Computed values

compound, space group, case, method, remark, result, experimental value
Ge2O3H2, R-3, +0.75% shear strain between [11-20] and [1-100], HSE06@PBE, -, calculated min. direct gap 6.377 eV, -
tungsten diselenide (WSe2), -, 2D sheet, PBEsol, without LO-TO splitting, highest Γ-point phonon frequency 310 cm⁻¹, -
Ga2AlIn3P3As3, No. 157, -0.5% (0001) biaxial strain, HSEsol, -, calculated bandgap 0.62 eV, -
NbTa2TiC4, No. 65, -, LDA, -, a-axis lattice constant 6.208 Å; lattice constant b 8.783 Å; c lattice constant 3.104 Å; ρ_calc 10.81 g/cm3; nearest-neighbor distance averaged over all atoms 2.183 Å; shortest Ti–X distance (X in the first shell) 2.171 Å, -
tetragonal Ruddlesden-Popper Sr3Hf2O7, I4/mmm, -, PW91, -, effective mass of electrons 0.49 mₑ, -
InAlN2, P3m1, -, HSE06, -, calculated min. direct gap 1.969 eV, "Al0.5In0.5N (alloy, wurtzite, P63mc): optical gap 2.56 eV (film, sputtered on sapphire, degenerate n-type 10^20-10^21 cm-3, Burstein-Moss shifted)"
β-silver telluride, No. 14, -0.8% (010) biaxial strain, r2SCAN, -, longest Te bond length in the first coordination shell 3.199 Å; lattice strain Δd/d_0 of the (010) planes 0.934 %, -
PbSrRb2Br6, No. 14, -, PBE, -, calculated bandgap 2.61 eV, -